## MoLaO4 (space group C2/c, No. 15), (11-1) surface plane, terminated by half a layer of O, with Mo, O, O, La, O, O, La, O, O, Mo, 2 O and Mo beneath, from the bulk band edges
HSE06 results
ionization potential (IP): 6.1 eV